First-principles data

DFT-LDA run on SiF4 (I-43m) (remark: without LO-TO splitting) finished: highest optical phonon frequency at Γ = 968 cm⁻¹
rVV10 run on trigonal ordered W0.5Mo0.5Se1.5Te0.5 (P3m1) finished: heat of formation = -0.40 eV/atom